Computed values

1. NH4ZrSnF7 (Pmna): r²SCAN+SOC r²SCAN energy gap with spin-orbit interaction 4.33 eV
2. Na2PbRhF8 (P2/m): r²SCAN b-axis hole mass m_h,b 1.1 m0, effective mass of holes at 2° to the a-axis 7.7 m0, m* of holes at 2° from the normal to (001) 29 m0